{"formula": "slab model of the monoclinic ZrO2 (011) surface (P21/c, free-standing, 8 cation layers)", "case": "both surfaces substituted, each with 1 × (3 O → 2 N) per 38 Å²", "xc": "r²SCAN+rVV10", "remark": "not checked against measurements", "mean surface M–(μ_3-N) bond distance [angstrom]": 2.15, "mean Bader charge of 3-coordinate nitrogen at the surface [e]": -1.70, "mean surface M–(μ_3-O) bond distance [angstrom]": 2.14, "mean Bader charge of 3-coordinate oxygen at the surface [e]": -1.34}
{"formula": "3-cation-layer free-standing (11-20) slab of hexagonal wurtzite AlN (P63mc)", "case": "clean surface", "xc": "r²SCAN+rVV10", "remark": "not checked against measurements", "mean surface M–(μ_3-N) bond distance [angstrom]": 1.82, "mean Bader charge of 3-coordinate nitrogen at the surface [e]": -2.34}